r2SCAN meta-GGA predicts that germanium dioxide (C2) has a theoretical band gap of 4.39 eV. Experiment gives GeO2 (rutile, P42/mnm) an optical gap of 5.35 eV (direct-allowed transition).
r2SCAN meta-GGA gives ScGa2AlN4 (I-4) a volume of 11.9 Å³ per atom.
DFT-LDA gives tin monoxide (Pmn21) (-2% biaxial strain parallel to (001)) (remark: doubtful: it relaxed to a cell whose proportions differ from the given one's by over 8%) a lowest optical phonon at the zone centre (negative if imaginary) of 100.3 cm⁻¹.
PET-OMat-S (machine-learned potential) gives SrAg2PtGe (I4mm) a bulk modulus of 68 GPa.